Computed values

| Crystal | Space group | Case | Theory | Remark | Result |
|---|---|---|---|---|---|
| Mn3Ga2O8 | C2/m | - | the RPA on the spins' coupling (on r2SCAN+U's orbitals) | - | RPA energy gain of ferromagnetic over antiparallel alignment -21 meV per magnetic atom |
| HgCrO(PO4) | C2/c | - | the RPA on the spins' coupling (on r2SCAN+U's orbitals) | - | RPA energy gain of ferromagnetic over antiparallel alignment -22 meV per magnetic atom; J_RPA for the M–X–M superexchange path -11.0 meV |
| V2SiO4 | Fd-3m | - | the RPA on the spins' coupling (on r2SCAN+U's orbitals) | - | RPA energy gain of ferromagnetic over antiparallel alignment -315 meV per magnetic atom |
| CuCr2O4 | I41/amd | - | the RPA on the spins' coupling (on r2SCAN+U's orbitals) | - | RPA energy gain of ferromagnetic over antiparallel alignment -66 meV per magnetic atom |
| trirutile-type Li2MoF6 | P42/mnm | - | the RPA on the spins' coupling (on r2SCAN+U's orbitals) | too small to rank the orders | RPA energy gain of ferromagnetic over antiparallel alignment 0.0 meV per magnetic atom |
| LiFeO2 | Pna21 | - | the RPA on the spins' coupling (on r2SCAN+U's orbitals) | - | RPA energy gain of ferromagnetic over antiparallel alignment -263 meV per magnetic atom; J_RPA for the M–X–M superexchange path -65.8 meV |
| K2PdF5 | P4/mmm | u: 1.5 | the RPA on the spins' coupling (on r2SCAN+U's orbitals) | - | RPA energy gain of ferromagnetic over antiparallel alignment -191 meV per magnetic atom; J_RPA for the M–X–M superexchange path -95.3 meV |
| Co3Al2Si3O12 garnet | - | - | the RPA on the spins' coupling (on r2SCAN+U's orbitals) | too small to rank the orders | RPA energy gain of ferromagnetic over antiparallel alignment -1 meV per magnetic atom |
| pyrophanite (MnTiO3) | R-3 | - | the RPA on the spins' coupling (on r2SCAN+U's orbitals) | - | RPA energy gain of ferromagnetic over antiparallel alignment -29 meV per magnetic atom |
| Gd3CuO6 | Cmc21 | - | the RPA on the spins' coupling (on r2SCAN+U's orbitals) | - | RPA energy gain of ferromagnetic over antiparallel alignment -9 meV per magnetic atom |
| Li4V3OF11 | P1 | - | the RPA on the spins' coupling (on r2SCAN+U's orbitals) | too small to rank the orders | RPA energy gain of ferromagnetic over antiparallel alignment -2 meV per magnetic atom |
| LiV4O5F7 | P1 | - | the RPA on the spins' coupling (on r2SCAN+U's orbitals) | too small to rank the orders | RPA energy gain of ferromagnetic over antiparallel alignment -1 meV per magnetic atom |
| CaVO2 | R-3m | - | the RPA on the spins' coupling (on r2SCAN+U's orbitals) | - | RPA energy gain of ferromagnetic over antiparallel alignment -114 meV per magnetic atom |
| CoPt3O6 | Cmmm | - | the RPA on the spins' coupling (on r2SCAN+U's orbitals) | too small to rank the orders | RPA energy gain of ferromagnetic over antiparallel alignment -2 meV per magnetic atom |
| Fe2P2O7 | P-1 | - | the RPA on the spins' coupling (on r2SCAN+U's orbitals) | too small to rank the orders | RPA energy gain of ferromagnetic over antiparallel alignment -1 meV per magnetic atom |
| ZnFeO(PO4) | Cc | - | the RPA on the spins' coupling (on r2SCAN+U's orbitals) | - | RPA energy gain of ferromagnetic over antiparallel alignment -96 meV per magnetic atom; J_RPA for the M–X–M superexchange path -48.1 meV |